DFT-PBEsol gives a (1 1 0)-oriented tetragonal intermetallic TiVZn4 surface (space group P4/mmm) (9.6 Å film) (remark: doubtful) a mean nearest-neighbor separation of 2.606 angstrom, a slab thickness d between the centres of the outermost atoms of 7.869 angstrom and a min. internuclear distance of 2.549 angstrom.